An O atom (of a hydroxyl; neighbours Ga at 1.87 Å (which has 4 O), In at 2.16 Å (5 O); H at 1.006 Å; 1.01 Å from the defect) at interstitial H (charge +1; as a hydroxyl; nearest metals Ga at 2.5 Å, Zn at 2.6 Å, Ga at 2.7 Å, In at 2.7 Å and In at 2.8 Å) in amorphous In-Ga-Zn-O (In:Ga:Zn = 1:1:2) (broadening width 1 eV, energies corrected to reproduce the experimental peak in ZnO) was studied in LAK with a full core hole on r2SCAN geometries (remark: such values missed their lab check; a learned potential made the glass; includes a lasting rearrangement of the glass), where its E_onset (O K-edge, σ = 0.25 Mb) equals 533.33 eV, its O K-edge XAS centroid (528–548 eV) equals 539.88 eV, its X-ray absorption peak energy Ep (O K edge, 1st of 2 peaks) equals 536.6 eV and its hν at the 2nd of 2 O K-edge absorption maxima equals 540.2 eV. Cu on Ga's site next to Si on As's site in zinc-blende GaAs [F-43m] (in its lowest form at each charge) was studied in r2SCAN meta-GGA, where its minimum eigenvalue of the elastic dipole tensor P(q = -1), electron chemical potential at the VBM (positive for a defect that expands the host) equals -12.2 eV, its elastic dipole tensor, middle principal component, q = -1, EF at VBM, positive if the defect expands the lattice equals 1.0 eV and its largest elastic dipole eigenvalue at charge -1, Fermi energy at the valence-band maximum (positive if the lattice expands) equals 1.0 eV. An O atom (bonded to 3 Ga; 2.68 Å from the defect) at interstitial H (charge -1; as H on metal; nearest metals Zn at 1.7 Å, Ga at 1.7 Å, Zn at 2.8 Å, Ga at 3.1 Å and Ga at 3.1 Å) in amorphous Ga-Zn mixed oxide with a molar Ga-to-Zn ratio of 5:1 was studied in r2SCAN meta-GGA (remark: such values missed their lab check; a learned potential made the glass; usually not the lowest form at this charge), where its ¹⁷O C_Q equals 4.83 MHz and its asymmetry parameter of the nuclear quadrupole interaction equals 0.52. Within r2SCAN+rVV10//rev-vdW-DF2, SiH3Cl* → SiH3* + Cl* on Si-terminated IrSi(011) (b < a < c) with 19.1 Ir nm⁻² preadsorbed (slab area 1.57 × 10⁻¹⁴ cm² per cell) (remark: the same calculation in rev-vdW-DF2 missed its lab check on clean surfaces' barriers; the path may rise further; only an estimate, as no saddle converged; a reactant or product has no intact minimum; further bonds break past the saddle) is found to have an ETS relative to the gas-phase reactant of -0.55 eV. Within HSE06 hybrid DFT, the complex formed by a substitutional Zr impurity at the Al site and a substitutional C impurity at the O site in alpha-Al2O3 (lowest-energy configuration for each charge state) (remark: the supercell may bias an open shell's anisotropy; not checked against measurements) is found to have a (+1/0) charge transition level above the VBM at -1.5% hydrostatic volume change of 2.962 eV, a (+1/0) charge transition level above the VBM at +1.5% hydrostatic volume change of 2.940 eV, a thermodynamic transition level ε(+1/0) relative to the valence band maximum under -2% biaxial strain in the (001) plane of 2.829 eV, a thermodynamic transition level ε(+1/0) relative to the valence band maximum under +2% biaxial strain in the (001) plane of 2.869 eV, a (+1/0) charge transition level above the VBM at -1% strain under uniaxial stress along [100], most favorable defect orientation of 2.933 eV and a (+1/0) charge transition level above the VBM at +1% strain under uniaxial stress along [100], most favorable defect orientation of 2.948 eV. Within r2SCAN ΔSCF on HSE06 geometries, an O atom (bonded to 1 Si at 1.62 Å and 1 Al at 1.70 Å with an angle of 136°; bonded to the added Al; at the Si/SiO2 interface at the channel's upper face) at a Si dangling bond (backed by two Si and one O) with Al in place of the Si (charge 0; 0.7 Å into the Si from the Si/SiO2 interface at the channel's upper face) in a stack of HfO2/SiO2/(001) Si heterostructure (remark: atoms' shifts narrowly missed their lab check; one small model of the interface) is found to have an O 1s binding energy shift with respect to the same atom without the defect of -0.64 eV. Within PBE0-D3(BJ)/SMD//B3LYP-D4, the aqueous cleavage of the Si-N bond of Si(SiH3)3-NHSiH3 (a cluster model of silicon-rich nitride) by water (helped by H3PO4) (3 more waters included explicitly, 1 mol dm⁻³ etchant, proceeds directly with no adduct) (remark: this method missed its lab check; the change with temperature is unreliable; ωB97M-V's Si-N barriers are far below those from measured etch rates) is found to have a log10 of the per-bond transition state theory rate in s⁻¹ at 80 °C in 1 M etchant of 4.6 and a log10 of the per-bond transition state theory rate in s⁻¹ at 160 °C in 1 M etchant of 4.3. Within r2SCAN ΔSCF, an O atom (neighbours Ga at 1.90 Å (which has 5 O), Zn at 1.99 Å (5 O), In at 2.10 Å (6 O); 2.47 Å from the defect) at an O vacancy (charge 0; the missing O was bonded to 1 In and 2 Ga; nearest metals Ga at 1.5 Å, Ga at 1.7 Å, In at 2.7 Å, Ga at 3.3 Å and Zn at 3.6 Å) in amorphous In-Ga-Zn oxide (In:Ga:Zn = 3:2:1) (remark: not checked against measurements; a learned potential made the glass) is found to have an oxygen 1s core-level binding energy minus its mean value in the film without defects of -0.20 eV. the oxidation of the Si–Ge bond in SiH(OH)2-GeH3 (a cluster model of SiGe) by aqueous H2O2 in the presence of NH3 (multi-step oxidation pathway, 3 extra explicit waters, 1 mol L⁻¹ pre-associated etchant) was studied in r2SCAN-D4/SMD//B3LYP-D4 (remark: this method missed its lab check; ωB97M-V's barriers for Ge and SiGe are far above those from measured etch rates), where its ΔG‡(25 °C, largest rise from reactants or any earlier minimum) equals 33.4 kJ mol⁻¹ and its decadic logarithm of the Eyring–Polanyi rate per bond in s⁻¹ at 25 °C with the pre-formed etchant complex at 1 mol dm⁻³ equals 6.9. gaseous Si(CF3)F (name: fluoro(trifluoromethyl)silicon) was studied in binary-encounter-Bethe (BEB) theory on G0W0 levels//ωB97X-D3(BJ) (remark: not checked against measurements), where its 100 eV total electron ionisation (EI) cross-section equals 8.98 Å², its 200 eV total electron ionisation (EI) cross-section equals 8.02 Å², its 500 eV total electron ionisation (EI) cross-section equals 5.20 Å² and its 1000 eV total electron ionisation (EI) cross-section equals 3.29 Å². the aqueous cleavage of the Si-O bond of Si(OH)3-OH by water (2 further explicit waters, in pure water, associative path) was studied in LC-ωPBE-D3(BJ)/SMD//B3LYP-D4 (remark: this method missed its lab check; in ωB97M-V/SMD it lies below a neighboring minimum, so is no barrier from that side), where its free energy of TS1 with respect to the isolated reactants at 25 °C (Si–O formation with 2 H transfers) equals 93.7 kJ mol⁻¹ and its ΔG_TS2 (Si-O breaking + 2 H transfers, T = 25 °C, relative to the free reactants) equals 94.2 kJ mol⁻¹. Within CCSD(T)//ωB97X-D3(BJ), the gas-phase electron-impact dissociative ionization e + Ta(SH)5 → Ta(SH)4⁺ + SH + 2e (remark: not checked against measurements) is found to have a thermochemical threshold Eth(0 K) of 9.40 eV. Within ωB97M-V//ωB97X-D3(BJ), the gas-phase ion-pair formation e⁻ + La(NH2)(OEt)2 → La(OEt)2⁺ + NH2⁻ + e⁻ (remark: not checked against measurements) is found to have a thermochemical threshold Eth(0 K) of 7.94 eV. Within r2SCAN+rVV10, polar orthorhombic (Pca21) ZrO2 with Ca on 6.25% of the cation sites and compensating vacancies on 3.12% of the O sites ((001) film at +2% biaxial strain, one quasi-random Zr30Ca2O62 cell) (remark: the polar phase is strongly distorted) is found to have a volume per cation site of 35.08 Å^3, a mean polar displacement of the anions from their fluorite sites of 0.180 Å and a half the trace of the in-plane stress tensor (tensile positive) of 7.7 GPa. Within r2SCAN on HSE06 geometries, the complex formed by antisite Si on the Hf sublattice and a substitutional Al impurity at the Si site in zircon-type HfSiO4 (charge 0, spin 1/2, about C1 symmetry, nucleus: O with 2 Si at 1.64 to 1.93 Å and 1 Hf at 2.19 Å, 2.48 Å from the atom with the most spin) (remark: a lower, rearranged state exists) is found to have a quadrupolar coupling constant χ of oxygen-17 of 4.21 MHz and an atomic spin population (Voronoi partitioning) of 0.015 electrons. Within transition-state theory with Eckart tunneling on r2SCAN-D4//ωB97X-D3(BJ), the gas-phase protolysis Ir(cod)Cp + HI → Ir(cod)I + CpH (cod: 1,5-cyclooctadiene) (remark: the same calculation in ωB97M-V missed its lab check on rates) is found to have a decadic logarithm of the reaction rate constant in cm³ per molecule per second at 100 °C in the high-pressure limit of -22.5, a decadic logarithm of the reaction rate constant in cm³ per molecule per second at 200 °C in the high-pressure limit of -20.7, a decadic logarithm of the reaction rate constant in cm³ per molecule per second at 300 °C in the high-pressure limit of -19.6 and a decadic logarithm of the reaction rate constant in cm³ per molecule per second at 400 °C in the high-pressure limit of -18.7. a zero-bias (short-circuit) capacitor with Ru(0001) contacts on both faces of a P42/nmc Hf0.5Zr0.5O2(100) layer (8 cation planes thick, ordered alloy, clamped to the polar phase's lattice, pseudocubic indices, fourfold axis in the plane along the polar phase's long axis, hcp Ru strained to fit the film, abrupt single-domain model, at the wider of its two interfaces) was studied in r2SCAN+rVV10 (remark: not checked against measurements; the electrode is strained by up to 5.9%; the film reconstructed here), where its number of contacts from film O to electrode Ru, normalized by interface area equals 11.4 per nm², its d_min(O_film–Ru_electrode) equals 1.99 Å, its mean interfacial bond length between film O and electrode Ru equals 2.12 Å, its number of contacts from film Zr to electrode Ru, normalized by interface area equals 13.9 per nm², its d_min(Zr_film–Ru_electrode) equals 2.79 Å and its mean interfacial bond length between film Zr and electrode Ru equals 3.31 Å. Within r2SCAN+rVV10, a free-standing (101) film of 8 cation layers cut from polar orthorhombic (Pca21) HfO2 (polar axis c, at -1.5% biaxial strain, bare) (remark: not checked against measurements) is found to have a relative energy of the identically strained bulk counterpart (unstrained monoclinic P21/c bulk taken as zero) of 65.0 meV per cation. the aqueous cleavage of the Ge-Si bond of GeH(SiH3)(OH)-SiH3 (a cluster model of SiGe) by water (helped by H3PO4) (3 further explicit waters, etchant at 1 mol/L, an alternative to the lowest path found, dissociative path) was studied in ωB97M-V/C-PCM//B3LYP-D4 (remark: this method missed its lab check; ωB97M-V's barriers for Ge and SiGe are far above those from measured etch rates), where its ΔG‡(25 °C, largest rise from reactants or any earlier minimum) equals 198.7 kJ mol⁻¹. perovskite SrHfO3 with 1 In and 1 Nb both substituting for Hf per 8 formula units (lowest-energy configuration found, relaxed to zero stress, space group P-1) was studied in DFT (PBEsol) (remark: not checked against measurements), where its lowest Γ-point optical phonon frequency (40-atom cell, no LO-TO splitting) equals 64 cm^-1 and its highest optical phonon frequency at q = 0 (40-atom cell, no non-analytical correction) equals 804 cm^-1. A free-standing (111) nanofilm (thickness 1.96 nm) of Al2Sc [Fd-3m] (17 atomic layers thick, terminated on each side by Al 1.64 Å above the next Sc plane before relaxation, current in the [1-21] direction at 300 K) was studied in PBEsol on rescaled r2SCAN geometries (remark: not checked against measurements), where its conductance per unit width in the ballistic limit (Fermi energy shifted by -0.2 eV) equals 13.6 G₀/nm, its conductance per unit width in the ballistic limit (Fermi energy shifted by -0.1 eV) equals 12.2 G₀/nm, its conductance per unit width in the ballistic limit (Fermi energy shifted by +0.1 eV) equals 9.09 G₀/nm and its conductance per unit width in the ballistic limit (Fermi energy shifted by +0.2 eV) equals 8.66 G₀/nm. Within ωB97M-V/SMD//B3LYP-D4, the Ge(GeH3)(OH)2-GeH3 + HF reaction in water (Ge-Ge cleavage, Ge cluster model) (2 more waters included explicitly, 1 mol dm⁻³ etchant, proceeds directly with no adduct) (remark: this method missed its lab check; ωB97M-V's barriers for Ge and SiGe are far above those from measured etch rates) is found to have a ΔG‡(25 °C, largest rise from reactants or any earlier minimum) of 137.7 kJ mol⁻¹, a log10 of the per-bond transition state theory rate in s⁻¹ at 25 °C in 1 M etchant of -11.3 and a log10 k_Eyring (second order, per bond, k in L mol⁻¹ s⁻¹, dilute limit, 25 °C) of -11.3. The band of the O-H stretch of OH bonded to Hf (the highest in wavenumber of 3 such; one mode per cell) at the reacting site after the step O-Hf(C5H5)(OH)2* + H2O → O-Hf(OH)3* + CpH (earlier: HfCp(NMe2)3 binds at O-H and loses NMe2 as HNMe2, then H2O replaces the grafted group's NMe2 with OH, releasing HNMe2 (twice)) on (101) surface of α-cristobalite SiO2 with 4.9 Q³ silanols/nm² (computational cell 1.6 nm² in area) was studied in rev-vdW-DF2 (remark: such values missed their lab check in r2SCAN+rVV10; the product may have lower forms), where its harm. freq. equals 3815 cm^-1. the pre-reaction complex of the gas-phase oxidative addition MoBr4 + CH3OH → MoH(CH3O)Br4 (multiplicity = 3) was studied in ωB97X-D3(BJ), where its O-H internuclear distance for the bond broken in going from reactants to products equals 0.97 Å, its O-H Mayer bond order (bond broken by the reaction) equals 0.94, its Mo–O separation for the bond created by the reaction equals 2.26 Å, its MBO of the Mo–O bond that forms in the reaction equals 0.28, its Mo–H separation for the bond created by the reaction equals 2.75 Å and its MBO of the Mo–H bond that forms in the reaction equals 0.00.